Calculated properties

compound & symmetry & system & method & remark & result \\
\hline
a-HfO₂ & - & reaction Hf-O + H2S → Hf-SH + H-O of one molecule with one Hf-O bond, for one 2.01 Å Hf–O linkage taken as typical, its target Hf having 5 bonds to O and its leaving O bridging 3 Hf at 104° and 137° to the linkage, with the molecule at the site before reaction & r2SCAN+rVV10 & a learned potential made the glass; other bonds change too & distance from the attacked Hf to the leaving O 2.03 Å; distance from the attacked Hf to the molecule's S 2.76 Å; distance from the molecule's S to the transferred H 1.35 Å; distance from the leaving O to the transferred H 2.04 Å \\
first TS of aqueous Si–O bond scission in the low-k OSG cluster model Si(CH₃)F₂–OSiH₃ by the OH⁻ anion & - & 3 further explicit waters, etchant at 1 mol/L, associative path; at this point: Si-O forms and H transfer & B3LYP-D4/C-PCM & - & Si-O distance (bond to the leaving group) 1.607 Å; magnitude of the imaginary frequency 863 cm-1; Si-O distance (forming bond) 3.124 Å; angle between the forming bond and the bond to the leaving group 73 degrees \\
hafnium zirconate & Pc & W replacing Hf neighboring a missing O atom, polar orthorhombic phase, alternating Hf/Zr (001) layers, charge state +3, S = 1/2, O site coordinated by 2 Hf and 2 Zr (average distance 2.19 Å), approximately C1 symmetry & PBEsol on HSE06 geometries & - & net spin on all the Hf atoms 0.02 electrons; net spin on all the O atoms 0.27 electrons; net spin on all the W atoms 0.63 electrons; net spin on all the Zr atoms 0.08 electrons \\
amorphous Ga-Zn mixed oxide with a molar Ga-to-Zn ratio of 5:1 & - & O atom (bonded to 3 Ga; 3.51 Å from the defect) at interstitial H (charge -1; as a hydroxyl; nearest metals Ga at 2.5 Å, Zn at 2.5 Å, Ga at 2.6 Å, Ga at 2.7 Å and Ga at 2.9 Å) & LAK on r2SCAN geometries & such values missed their lab check; a learned potential made the glass; metals trap two of the electrons & quadrupole coupling C_Q of ¹⁷O 4.77 MHz \\
SiH₂Cl₂ adsorbate on the clean (101̄0) surface of ruthenium & - & coverage 1.09 per nm², reacted: split into SiH (on Ru), H (on Ru) and 2 × Cl (on Ru), 1 Si-H and 2 Si-Cl bonds opened & vdW-DF2 & the same calculation in r2SCAN+rVV10 missed its lab check; other products may be lower & reactive adsorption energy from the gas (negative if exothermic) -2.90 eV \\
elemental silicon & - & Al interstitial, q = +2, 1 unpaired spin, defect density 1e20 cm⁻³, without phonon-carrier scattering & r2SCAN + T-matrix and Boltzmann transport & this method missed its lab check on dopants that give free carriers; leaves out scattering by the defect's spin or reorientation & mean phonon-defect scattering rate from the force-constant change alone (1 THz) 0.0059 ns⁻¹; mean phonon-defect scattering rate from the force-constant change alone (1.5 THz) 0.034 ns⁻¹; mean phonon-defect scattering rate from the force-constant change alone (2 THz) 0.15 ns⁻¹; mean phonon-defect scattering rate from the force-constant change alone (3 THz) 2.7 ns⁻¹; mean phonon-defect scattering rate from the force-constant change alone (4 THz) 29 ns⁻¹; mean phonon-defect scattering rate from the force-constant change alone (6 THz) 40 ns⁻¹ \\
tetragonal (P42/nmc) ZrO2 with Ga on 9.38% of the cation sites and V on 9.38% of the cation sites & - & stress-free, one quasi-random Zr26Ga3V3O64 cell & HSE06 on r2SCAN+rVV10 geometries & not checked against measurements; the polar phase is strongly distorted; the tetragonal cell is distorted, and is tetragonal only on average & highest filled level relative to the polar Pca21 phase's (aligned at the anions) -0.04 eV; lowest empty level relative to the polar Pca21 phase's (aligned at the anions) 0.35 eV \\
interstitial O in amorphous In-Ga-Zn oxide (In:Ga:Zn = 2:1:2) & - & at a site where it rests at charge 0 as a peroxide ion, with O bonded to Zn at 1.95 Å, In at 2.14 Å, and O bonded to In at 2.17 Å, In at 2.34 Å & HSE06 & a learned potential made the glass; not checked against measurements, and a related check on crystals missed; a single hole may be bound too weakly; one site in one model & transition level below conduction band (0/-1) 0.25 eV \\
gallium(III) nitride & - & Cd replacing Ga neighboring Fe replacing Ga, charge 0, spin 2, about C1 symmetry, nucleus: Ga with 4 N at 1.93 to 1.99 Å, 3.17 Å from the atom with the most spin & PBEsol on HSE06 geometries & - & quadrupole coupling eQVzz/h of ⁶⁹Ga 13.3 MHz; net spin on the atom (in its Voronoi cell) 0.007 electrons \\
4H-carborundum & - & As replacing Si neighboring vanadium replacing Si, at the h site of Si and the k site of Si, spin moment 0 μB in charge state +2 and 1 μB in charge state +1 & r²SCAN & the pair isn't bound at some charges; such values missed their lab check & relaxation energy (charge +2, from the geometry of charge +1) 0.30 eV; Huang Rhys factor (charge +2, from the geometry of charge +1) 3.8; effective phonon energy (charge +2, along the +2/+1 configuration coordinate) 69 meV; relaxation energy (charge +1, from the geometry of charge +2) 0.30 eV; Huang Rhys factor (charge +1, from the geometry of charge +2) 3.9; effective phonon energy (charge +1, along the +2/+1 configuration coordinate) 68 meV \\
the gas-phase dissociative electron attachment e⁻ + Pd(OH)(dmap) → Pd(dmap) + OH⁻ & - & dmap: 1-dimethylamino-2-propoxo & PBE0-D3(BJ)//ωB97X-D3(BJ) & not checked against measurements & thermochemical threshold energy at 0 K 1.28 eV \\
amorphous InGaZnO₄ & - & O atom (bonded to 2 In and 1 Ga; 2.87 Å from the defect) at an O vacancy with one H 2.3 Å away (charge -1; as H on metal; the missing O was bonded to 1 In and 2 Ga; the metals nearest to the vacant site are Ga at 1.5 Å, Zn at 1.6 Å, Zn at 2.3 Å, Ga at 2.5 Å and Ga at 3.0 Å) & HSE06 on r2SCAN geometries & such values missed their lab check; a learned potential made the glass; metals trap two of the electrons, and in HSE06 such forms are almost never as stable as charge +1 & quadrupole coupling C_Q of ¹⁷O 5.84 MHz \\
CH₂OH adsorbed on the Al/Cu-terminated (001) surface of η2-CuAl, indexed with b < c < a & - & - & rev-vdW-DF2 & - & net Bader charge on the adsorbate -0.88 e; work function change on adsorption (one adsorbate per 1.23 nm²) -0.10 eV; highest harmonic wavenumber of the adsorbate 3265 cm-1 \\
aluminium nitride & - & B replacing Al neighboring Mg replacing Al, charge +1, spin 1, about Cs symmetry, nucleus: Al with 4 N at 1.87 to 1.91 Å, 6.03 Å from the atom with the most spin & HSE06 & - & quadrupole coupling eQVzz/h of ²⁷Al 5.72 MHz; field-gradient asymmetry η 0.07; net spin on the atom (in its Voronoi cell) 0.000 electrons; net s spin on the atom (in its PAW sphere) -0.003 electrons; net p spin on the atom (in its PAW sphere) -0.003 electrons; net d spin on the atom (in its PAW sphere) 0.005 electrons \\
pristine platinum (111) substrate & - & surface Pt atom (bonded to H and 9 Pt; level with the adsorbate-free surface's top heavy atom; one of 4 alike) beside reacted SiH3(NiPr2) (split into C6H14NSi (on Pt) and 3 × H (on Pt)), at a coverage of 0.94/nm² & PBEsol ΔSCF on r2SCAN+rVV10 geometries & its lab check passed, but had no case like this; other products may be lower & core-level Pt 4f7/2 binding energy (from the Fermi level, calibrated to one measured line) 70.84 eV; core-level Pt 4f7/2 binding-energy shift (relative to the substrate's own line) -0.23 eV \\
corundum (aluminium oxide) & - & La replacing Al neighboring Mg replacing Al, charge 0, spin 1/2, about C1 symmetry, nucleus: Mg with 6 O at 1.89 to 2.27 Å, part of the defect, 2.27 Å from the atom with the most spin & DD-PBE0 on HSE06 geometries & the sign means little, as η is near 1 & quadrupole coupling eQVzz/h of ²⁵Mg 8.77 MHz \\
hydroxylated β-Ga2O3(010), with 5.8 terminal OH and 5.8 bridging OH per nm² & - & reaction O-H* + GaBr3 → O-GaBr2* + HBr (first ligand exchange), 1.37 nm² cell & transition-state theory on HSE06-D3(BJ)//r2SCAN+rVV10 & r2SCAN+rVV10 missed its lab check on barriers; a lower path may exist; the products lie above the transition state; the saddle may be that of another motion & log10 of the rate constant of crossing the barrier in s⁻¹ (from an intermediate, 100 °C) 2.6; log10 of the rate constant of crossing the barrier in s⁻¹ (from an intermediate, 200 °C) 5.0; log10 of the rate constant of crossing the barrier in s⁻¹ (from an intermediate, 300 °C) 6.6; log10 of the rate constant of crossing the barrier in s⁻¹ (from an intermediate, 400 °C) 7.7 \\
a shorted capacitor of polar (Pca21) Hf0.5Zr0.5O2 (111) between Ru(0001) electrodes & - & 6 cation planes thick, ordered alloy, hcp Ru strained to fit the film, single domain, polarization counted from cubic fluorite, with Ga in place of all the outermost cations and 1/2 O removed for each outermost cation at its top interface, polarized away from the top interface & r2SCAN+rVV10 & not checked against measurements & out-of-plane zero-field polarization of the structure in the film's middle (counted from cubic fluorite) 28.9 μC/cm²; electric displacement field in the film's middle 28.3 μC/cm²; out-of-plane strain in the film's middle (relative to the bulk at the same in-plane lattice) 0.0 %; mean out-of-plane polar cation-anion offset in the bulk 0.17 Å \\
clean rhodium (111) surface & - & reaction RuCp2 → Ru(C5H5)* + C5H5* (dissociative adsorption), 0.99 nm² surface cell & RPBE//r2SCAN+rVV10 & r2SCAN+rVV10 missed its lab check on barriers; a barrierless path may exist; a higher saddle may lie on the way; a lower path may exist; crowded by its periodic images; its electronic state is in doubt; r2SCAN+rVV10's magnetism here may be an artefact; the saddle covers only a later part of the step; the saddle may be that of another motion & activation barrier (largest rise from a minimum to a saddle) 0.09 eV \\
two-layer ZrSSe on PtSe₂ heterostructure in the AbC AcB stacking, with Se-Zr-S sequence from the bottom in the top layer & - & stacking listed bottom to top, anions in uppercase, layers strained to a common in-plane lattice constant & LDA & not checked against measurements; rough, as the gap is nearly or fully closed & valence band maximum relative to the vacuum above -5.498 eV; conduction band minimum relative to the vacuum above -5.393 eV \\
bare Cu(111) & - & C atom (bonded to 3 H and O; one of 4 alike) of intact adsorbed Sn(OMe)4, coverage 1.14 per nm² & r2SCAN on r2SCAN+rVV10 geometries & partly dissociated, with a bond stretched by over 18%; the hole is probably overscreened in this small cell; a charge-transfer final state, so the main line may lie higher & Bader charge of C (with the core hole, counting its charge) -0.60 e; adsorbate's gain of Bader electrons with the core hole (which overstates the charge transfer) 0.64 \\
the gas-phase dissociative electron attachment e⁻ + BCl2(iPr-amd) → BCl(iPr-amd) + Cl⁻ & - & iPr-amd: N,N'-diisopropylacetamidinato & PBE0-D3(BJ)//ωB97X-D3(BJ) & not checked against measurements & thermochemical threshold energy at 0 K 0.89 eV \\
GaAs & F-43m & Cr on Ga's site at the Ga core of the perfect 60° dislocation, Burgers vector 1/2⟨110⟩, line along ⟨110⟩, glide plane (111), core structure: glide set, with a 5/7 ring and a single period, one defect per 16.0 Å of line & HSE06 on r2SCAN geometries & the same calculation in r2SCAN missed its lab check in Si & binding energy to the dislocation (positive if they attract, charge 0) 0.69 eV \\
the gas-phase dissociation BMe2(SiMe3)⁺ → BMe(SiMe3) + CH3⁺ & - & - & ωB97M-V//ωB97X-D3(BJ) & not checked against measurements & dissociation energy at 0 K 6.10 eV \\
gaseous MoCp(NO) & - & name: (cyclopentadienyl)(nitrosyl)molybdenum & G0W0@ωB97X-D3(BJ)//ωB97X-D3(BJ) & not checked against measurements; a ground state's spin is unsure; spin-contaminated & binding energy of occupied level 7 (counted from the highest, with levels of like energy grouped) 10.1 eV; binding energy of occupied level 8 (counted from the highest, with levels of like energy grouped) 13.6 eV; binding energy of occupied level 9 (counted from the highest, with levels of like energy grouped) 13.9 eV; binding energy of occupied level 10 (counted from the highest, with levels of like energy grouped) 14.0 eV; binding energy of occupied level 11 (counted from the highest, with levels of like energy grouped) 14.2 eV; binding energy of occupied level 12 (counted from the highest, with levels of like energy grouped) 14.3 eV \\
zircon (ZrSiO₄) & - & P replacing Si neighboring a missing Zr atom, most stable geometry for each charge state & HSE06 & not checked against measurements & transition level above the valence band top at a hydrostatic volume change of -1.5% (-1/-3) 1.874 eV; transition level above the valence band top at a hydrostatic volume change of +1.5% (-1/-3) 1.770 eV; transition level above the valence band top at -2% biaxial strain in the (001) plane (-1/-3) 1.926 eV; transition level above the valence band top at +2% biaxial strain in the (001) plane (-1/-3) 1.743 eV; transition level above the valence band top at -1% strain under uniaxial stress along [100] in the most favourable orientation (-1/-3) 1.872 eV; transition level above the valence band top at +1% strain under uniaxial stress along [100] in the most favourable orientation (-1/-3) 1.828 eV \\
clean Ge(001)-(2×1) & - & reaction NH3(g) → NH2* + H* (dissociative adsorption; NH2 goes to the Ge atom and H to the Sn atom) at neighbouring atoms of two dimers in one row (bare Ge and bare Sn), 2.56 nm² surface cell & transition-state theory on r2SCAN+rVV10 & this method missed its lab check on barriers & log10 of the rate of crossing the barrier in s⁻¹ (from the gas at 1 Torr, per free site, 300 °C) -0.1; log10 of the rate of crossing the barrier in s⁻¹ (from the gas at 1 Torr, per free site, 400 °C) 0.2; log10 of the rate of crossing the barrier in s⁻¹ (from the gas at 1 Torr, per free site, 500 °C) 0.5; log10 of the rate constant of crossing the barrier in s⁻¹ (from the adsorbed state, 300 °C) 0.5; log10 of the rate constant of crossing the barrier in s⁻¹ (from the adsorbed state, 400 °C) 2.3; log10 of the rate constant of crossing the barrier in s⁻¹ (from the adsorbed state, 500 °C) 3.6 \\
orthorhombic antipolar polymorph of Hf₀.₅Zr₀.₅O₂ with Pbca symmetry & - & in-plane cell vectors of the polar phase's (101) plane scaled by -2% biaxial strain, own orientation of lowest energy, one special quasi-random Hf₁₆Zr₁₆O₆₄ cell & r²SCAN & not checked against measurements & energy relative to the polar Pca21 film -22.7 meV per formula unit \\
substitutional Cu on the Co site at the Σ3 (112)[11̄0] symmetric tilt grain boundary in CoSi₂ (fluorite structure) & - & solute swapped for a Co atom 1.2 Å from the plane of the boundary, one per 1.04 nm² of boundary area & r²SCAN & not checked against measurements & segregation energy from a substitutional site in bulk CoSi2 (negative if bound) 0.11 eV \\
GaN (space group P63mc) with 1.39% Sn occupancy of the N sites (6.1×10²⁰ Sn atoms per cm³) & - & neutral dopants in a periodic supercell, undoped r2SCAN lattice parameters, without SOC & r²SCAN & not checked against measurements & computed change in the band gap on doping (between the host-like band edges) 0.097 eV \\
orthorhombic iridium monosilicide & Pnma & Rh replacing Ir & PBEsol on r2SCAN geometries & not checked against measurements & solution energy (against bulk Rh and bulk Ir) -0.37 eV \\
non-polar orthorhombic (Pbcn) HfO2 with Mg on 6.25% of the cation sites and Mo on 6.25% of the cation sites & - & stress-free, one quasi-random Hf28Mg2Mo2O64 cell & r2SCAN+rVV10 & - & effective coordination number of Mg 5.8; mean bond length of Mg 2.100 Å; effective coordination number of Hf 5.7; mean bond length of Hf 2.074 Å; effective coordination number of Mo 5.4; mean bond length of Mo 1.896 Å \\